DFT results

DFT-r2SCAN gives Cu2Al2SeSTe2 in #5 a lowest optical phonon at the zone centre (negative if imaginary) of 60.87 cm⁻¹.